DFT results

When AgIn3As2S2 (#115) is calculated with optPBE-vdW, the bulk modulus K is 48 GPa.
When K2PdCl3Br (Amm2) is calculated with LC-ωPBE+SOC, the cell volume per atom is 31.2 Å3/atom.
When Cs2TaSCl5 (I4mm) is calculated with PBEsol, the bulk modulus K is 11 GPa.
When Ge4SF6 (R3) (at 3 GPa) is calculated with r2SCAN+D3(BJ), the lattice constant a is 8.175 Å, the lattice parameter c is 8.916 Å, the density ρ is 4.215 g/cc, the ⟨d_NN⟩ is 1.930 Å, the shortest center-to-vertex distance in the Ge coordination polyhedron is 1.834 Å and the maximum distance from Ge to its first-shell neighbors is 2.031 Å.
We ran OFR2 on YScV2O8 (#82) and found that its formation energy is -3.06 eV/atom.
We ran AK13 on Y4Te3SeS3 (#5) and found that its ⟨ε_∞⟩ is 6.721 and its orientationally averaged refractive index in the long-wavelength limit is 2.593.
We ran HSE06 on ordered Ba0.75Ca0.25S (#123) and found that its calculated band gap E_g is 3.06 eV.
We ran r2SCAN on KLaTi2O6 (#12) (-2% uniaxial strain parallel to [010]) and found that its cell volume per atom is 16.7 Å3/atom.